{"compound": "Zr3Co8Al", "space_group": "R3m", "system": "-3.6% [0001] uniaxial strain", "method": "CHGNet 0.3.0 (machine-learned potential)", "energy relative to the unstrained cell [meV/atom]": 6.465, "uniaxial stress, positive in tension [GPa]": -4.439}
{"compound": "SnSi3O8", "space_group": "C2/m", "system": "-2% uniaxial strain along [010]", "method": "PBE", "energy relative to the unstrained cell [meV/atom]": 5.621, "uniaxial stress, positive in tension [GPa]": -9.971}
{"compound": "Al6PAs2Sb3", "space_group": "P3m1", "system": "+2.25% equibiaxial strain in (0001), other strain components zero", "method": "PET-OMat-S (machine-learned potential)", "energy relative to the unstrained cell [meV/atom]": 10.90, "mean in-plane stress, positive in tension [GPa]": 2.820}
{"compound": "LiC12", "space_group": "P6/mmm", "system": "-1.2% [1-100] uniaxial strain", "method": "vdW-DF-C09", "remark": "doubtful: it includes the strain energy of another functional's geometry", "energy relative to the unstrained cell [meV/atom]": 11.96}
{"compound": "W2MoS5Se", "system": "sheet, +1% uniaxial strain along a shortest lattice vector", "method": "Stillinger-Weber (force field)", "energy relative to the unstrained cell [meV/atom]": 1.012, "uniaxial stress, positive in tension [N/m]": 1.123}
{"compound": "RuNiGe2", "space_group": "P2_1/m", "system": "(001) biaxial strain, ε = +1.2%", "method": "PET-MAD-S 1.6 (machine-learned potential)", "energy relative to the unstrained cell [meV/atom]": 3.317, "mean in-plane stress, positive in tension [GPa]": 3.055}
{"compound": "chalcopyrite CuInSe2", "system": "(001) biaxial strain, ε = +1.5%", "method": "PBEsol", "energy relative to the unstrained cell [meV/atom]": 1.929, "mean in-plane stress, positive in tension [GPa]": 0.895}
{"compound": "TiS2", "space_group": "P-3m1", "system": "+2.4% uniaxial strain along [1-100]", "method": "optB88-vdW", "energy relative to the unstrained cell [meV/atom]": 3.990, "uniaxial stress, positive in tension [GPa]": 3.006}
{"compound": "AlBiO3", "space_group": "R-3", "system": "(0001) biaxial strain, ε = -1.2%", "method": "r2SCAN+D4", "energy relative to the unstrained cell [meV/atom]": 3.278, "mean in-plane stress, positive in tension [GPa]": -3.107}
{"compound": "NbFeSb half-Heusler", "system": "[001]–[110] shear strain: +6.75%", "method": "r2SCAN", "energy relative to the unstrained cell [meV/atom]": 17.84, "shear stress [GPa]": 4.887}
{"compound": "AuCuSn8", "space_group": "C222", "system": "-1% [010] uniaxial strain", "method": "PBE", "remark": "doubtful: the k-mesh, or the interpolation on it, may be too coarse", "energy relative to the unstrained cell [meV/atom]": 0.581, "uniaxial stress, positive in tension [GPa]": -0.652}
{"compound": "Ta4OsFe2Ir", "space_group": "R-3m", "system": "ε = -3.6% along [0001], all other strain components zero", "method": "PET-OMat-S (machine-learned potential)", "energy relative to the unstrained cell [meV/atom]": 23.84, "uniaxial stress, positive in tension [GPa]": -14.39}
{"compound": "CdHgBeTe3", "space_group": "P3m1", "system": "-0.75% uniaxial strain along [1-100]", "method": "MACE-MPA-0 (machine-learned potential)", "energy relative to the unstrained cell [meV/atom]": 0.215, "uniaxial stress, positive in tension [GPa]": -0.286}
{"compound": "HfSTe", "system": "freestanding sheet, +1.2% in-plane biaxial strain", "method": "PET-MAD-S 1.6 (machine-learned potential)", "energy relative to the unstrained cell [meV/atom]": 2.996, "mean in-plane stress, positive in tension [N/m]": 0.919}
{"compound": "In2GaAl2As5", "space_group": "R3m", "system": "-3% equibiaxial strain in (11-20), other strain components zero", "method": "PBE+D3(BJ)", "energy relative to the unstrained cell [meV/atom]": 22.98, "mean in-plane stress, positive in tension [GPa]": -5.174}
{"compound": "CdHgTe2", "space_group": "P3m1", "system": "-3% uniaxial strain along [11-20]", "method": "PBEsol", "energy relative to the unstrained cell [meV/atom]": 3.828, "uniaxial stress, positive in tension [GPa]": -1.192}